First-principles data

According to RPBE, P substituting for Co at the Σ5 (310)[001] symmetric tilt grain boundary in fluorite CoSi2 (1.12 solute atoms/nm²) (remark: not checked against measurements; a lower structure may exist) has a ΔE_seg, most stable site, referenced to the like site in bulk CoSi2 (negative for binding) of -0.48 eV.